Computed values

hydrogen–arsenic neutral-atom pair in isolation, lowest electronic state found, head-on collision, vs. center-of-mass energy by scalar-relativistic MP2 (remark: not checked against measurements) => minimum interatomic separation R$_{min}$ in a collision at 1000 eV 0.1667 Å, minimum interatomic separation R$_{min}$ in a collision at 3000 eV 0.0858 Å
hydrogen interstitial defect in amorphous In-Ga-Zn oxide of metal composition In:Ga:Zn = 2:1:3, one H–Ga bond (1.65 Å) and one H–In bond (1.93 Å), first O neighbour of H at 2.41 Å, defect in the -1 charge state by DFT (r2SCAN) (remark: a learned potential made the glass; this method's wavenumbers just missed their lab check) => largest harmonic wavenumber of the hydrogen vibrations 1712 cm-1, H Bader charge -0.47 e